First-principles data

Compound	Case	Method	Remark	Result
ZrNi2Si2 on Si(110)	-	r2SCAN meta-GGA	-	areal energy density of the interface 1.30 J m⁻²
Zr-ended calcium zirconate (010) (orthorhombic perovskite type)–cobalt aluminide (110) interface	-	r2SCAN+rVV10	-	vertical distance across the interface 1.41 Å
Gd2BiO2(001) [I4/mmm] on a Cu3Au(100) [Pm-3m] substrate	-	r2SCAN+rVV10	-	W_sep 3.13 J m⁻²; closest atomic contact across the interface 3.09 Å; Φ(Gd2BiO2) − Φ(Cu3Au) -0.81 eV
iridium(100) [Fm-3m] on a hafnium diselenide (0001) [P-3m1] substrate	-	r2SCAN+rVV10	-	closest atomic contact across the interface 2.39 Å; interface dipole potential step ΔV 0.59 eV
InGaP2(112) [P-4m2] [zincblende (110)] covered by AlInAs2(100) [P-4m2] [zincblende (110)], lattice match 4	-	HSE06 hybrid DFT	not checked against measurements	hole barrier from AlInAs2 into InGaP2 0.32 eV; electron barrier from InGaP2 into AlInAs2 -0.06 eV
bismuth vanadate (010) [Pbcn] covered by yttrium dititanate (100) [Fd-3m]	-	r2SCAN+rVV10 with HSE06 band edges	-	hole barrier from Y2Ti2O7 into BiVO4 0.52 eV; electron barrier from BiVO4 into Y2Ti2O7 1.47 eV
cadmium telluride (110) [F-43m] on a hafnium silicate (101) [I41/amd] substrate	-	r2SCAN+rVV10	-	W_sep 0.46 J m⁻²; closest atomic contact across the interface 2.35 Å; interface dipole potential step ΔV 0.38 eV
InAlAs2(001)–nickel monosilicide interface	-	r2SCAN meta-GGA	-	areal energy density of the interface 1.22 J m⁻²
indium phosphide/In0.375Al0.625As0.6875P0.3125 heterostructure, (001) orientation, at the in-plane lattice constant of InP	-	HSE06 + SOC	-	electron barrier from InP into In0.375Al0.625As0.6875P0.3125 0.482 eV; hole barrier from InP into In0.375Al0.625As0.6875P0.3125 -0.106 eV; calculated E_g(InP) 1.384 eV; calculated E_g(In0.375Al0.625As0.6875P0.3125) 1.760 eV
amorphous Sc0.7Zr0.3O1.2N0.3 on GaN	-	r2SCAN meta-GGA	a learned potential made the glass	insulator density 4.226 g/cm3; electronic contribution to the insulator's dielectric constant 4.922
titanium disilicide (111) (C54 structure)–ruthenium aluminide (110) interface	-	r2SCAN+rVV10	this method failed its lab check	W_sep 3.72 J m⁻²; metal–substrate work of adhesion W_a (not exceeding 2σ_metal) 3.72 J m⁻²; equilibrium contact angle 68 degrees
Sc2Pt on InGaP2(110)	-	r2SCAN with HSE06 band edges	this method failed its lab check	Schottky barrier to the conduction band 0.76 eV; Schottky barrier to the valence band 0.98 eV
a-Hf0.9Pr0.1O1.95/gallium nitride	-	r2SCAN meta-GGA	a learned potential made the glass	insulator density 8.765 g/cm3; electronic contribution to the insulator's dielectric constant 4.121
a-BNbO4/silicon	-	dielectric-dependent PBE0	a learned potential made the glass; this method failed its lab check	calculated electronic band gap of the insulating layer 6.016 eV
Nb4N5 on GaAs(110)	-	r2SCAN meta-GGA	-	areal energy density of the interface 1.59 J m⁻²
lithium tantalate (10−10) (lithium niobate type)–iridium(001) interface	-	r2SCAN+rVV10	this method failed a lab check: a work of adhesion's change between two substrates	W_sep 1.48 J m⁻²; metal–substrate work of adhesion W_a (not exceeding 2σ_metal) 1.48 J m⁻²; equilibrium contact angle 126 degrees
Au(111) on ZrO2(210) (polar orthorhombic hafnia structure)	-	r2SCAN+rVV10	this method failed a lab check: a work of adhesion's change between two substrates	W_sep 0.90 J m⁻²; metal–substrate work of adhesion W_a (not exceeding 2σ_metal) 0.90 J m⁻²; equilibrium contact angle 105 degrees
ScRh3(100) [Pm-3m] on a BaPd(111) [Cmcm] substrate	-	r2SCAN+rVV10	-	W_sep 2.54 J m⁻²; closest atomic contact across the interface 2.61 Å; Φ(ScRh3) − Φ(BaPd) 2.32 eV
interfacial Li_i in Si0.75Ge0.25/Si(001)	areal density 1.69 × 10¹⁴ cm⁻²	r2SCAN meta-GGA	the alloy is an ordered stand-in	segregation energy from bulk Si -0.06 eV; energy to transfer the dopant from the Si0.75Ge0.25 interior to the interface 0.01 eV; site energy inside Si0.75Ge0.25 with respect to that inside Si -0.07 eV
silver aluminum selenide (110) [I-42d] covered by magnesium germanium phosphide (110) [I-42d]	-	r2SCAN+rVV10 with dielectric-dependent hybrid r2SCAN band edges	not checked against measurements	hole barrier from MgGeP2 into AgAlSe2 0.38 eV; electron barrier from AgAlSe2 into MgGeP2 -0.13 eV
Cd0.9375Mg0.0625S0.875Te0.125/Zn0.1875Cd0.8125S0.375Se0.625 on ZnS0.125Te0.875(001)	-	HSE06 + SOC	-	electron barrier from Cd0.9375Mg0.0625S0.875Te0.125 into Zn0.1875Cd0.8125S0.375Se0.625 -0.053 eV; hole barrier from Cd0.9375Mg0.0625S0.875Te0.125 into Zn0.1875Cd0.8125S0.375Se0.625 0.015 eV; calculated E_g(Cd0.9375Mg0.0625S0.875Te0.125) 1.708 eV; calculated E_g(Zn0.1875Cd0.8125S0.375Se0.625) 1.670 eV
In_Si at the C49-TiSi2(010)/Si(001) interface	areal density 1.69 × 10¹⁴ cm⁻²	HSE06 hybrid DFT	a nearly equal site gives another shift; an idealized interface; the same calculation in r2SCAN failed its lab check	Schottky barrier height change for electrons relative to the clean interface 0.22 eV
hafnium diboride (10-11) [P6/mmm] on a barium disilicate (100) [Pnma] substrate	-	r2SCAN+rVV10	this method failed a lab check: work of separation	W_sep 0.51 J m⁻²
a-Si0.7Ti0.3O2/SiGe3	-	r2SCAN with hybrid band edges	a learned potential made the glass; this method failed its lab check	electron barrier from SiGe3 into Si0.7Ti0.3O2 1.945 eV; hole barrier from SiGe3 into Si0.7Ti0.3O2 4.45 eV
silicon(111)–dihafnium silicide interface, with segregated Al	-	r2SCAN meta-GGA	-	areal energy density of the interface 0.86 J m⁻²
K0.5Ag0.5TaO3/BiAl0.5Sc0.5O3 on K0.5Ag0.5TaO3(001)	-	a dielectric-dependent hybrid + SOC	-	hole barrier from K0.5Ag0.5TaO3 into BiAl0.5Sc0.5O3 -0.088 eV; calculated E_g(K0.5Ag0.5TaO3) 3.584 eV; calculated E_g(BiAl0.5Sc0.5O3) 3.543 eV
trititanium aluminide (20-21) [P63/mmc] on a calcium orthovanadate (11-2) [C2/m] substrate	-	r2SCAN+rVV10	this method failed a lab check: work of separation	W_sep 2.57 J m⁻²
cesium hexachloroplumbate(IV) (110) [Fm-3m] on an indium monoselenide (0001) [R3m] substrate	-	r2SCAN+rVV10	-	W_sep 0.14 J m⁻²; closest atomic contact across the interface 3.32 Å; interface dipole potential step ΔV 0.22 eV
tantalum disilicide (10-10) [P6422] on top of magnesium orthogermanate (110) [Fd-3m]	-	r2SCAN+rVV10 with HSE06 band edges	this method failed a lab check: a barrier's change between two metals on one substrate	Schottky barrier to the conduction band 1.13 eV; Schottky barrier to the valence band 4.12 eV
ruthenium dioxide (110) [P42/mnm] on top of SrNiF6(11-20) [R-3m]	-	r2SCAN+rVV10 with HSE06 band edges	this method failed a lab check: a barrier's change between two metals on one substrate	Schottky barrier to the conduction band 0.55 eV; Schottky barrier to the valence band 3.29 eV
crystalline NiW on an a-HfO2 substrate, with 4.5 interfacial O atoms per nm²	-	r2SCAN meta-GGA	a learned potential made the glass; this method failed its lab check	WF_eff 4.623 eV
Ba2ZnBi2(010) [Ibam] covered by tellurium dioxide (100) [P41212]	-	r2SCAN+rVV10 with HSE06 band edges	-	hole barrier from TeO2 into Ba2ZnBi2 -2.97 eV; electron barrier from Ba2ZnBi2 into TeO2 1.13 eV